{"formula": "ZrSi2", "sg": "Cmcm", "case": "Zr on Si's site, the 4c Si site whose nearest neighbor is Si at 2.60 Å", "xc": "PBEsol + defect scattering theory", "remark": "not checked against measurements", "orientationally averaged specific residual resistivity (dilute limit) [μΩ cm per at.%]": 88.6}